compound  space group  case  theory  remark  mean density of states in a window of roughly ±0.4 eV centred on EF [states/eV per atom]
4H hexagonal metallic silver  -  -  r2SCAN-L  doubtful: the k-mesh, or the interpolation on it, may be too coarse  0.273
Ta3Sn  Pm-3n  -  rMS-RPBEl  -  0.974
Hf₄Nb₂C₃N₃  P2/m, No. 10  neutral antisite Hf on the Nb sublattice (next to 4 C and 2 N), 24-atom cell  HSE  -  0.240
MgRh₂Si  P4/mmm, No. 123  substitutional Hg on the Mg site, 1 in 8  mBEEF  -  0.293